When tetragonal ZnRu2LiP2 (P4mm, tetragonal) is calculated with DFT-LDA, the reflectance at a wavelength of 58.4 nm from time-dependent density functional theory is 14.4 %, the reflectance at a wavelength of 30.4 nm from time-dependent density functional theory is 0.43 %, the absorption length at 58.4 nm (TDDFT) is 11.6 nm and the absorption length at 30.4 nm (TDDFT) is 32.7 nm.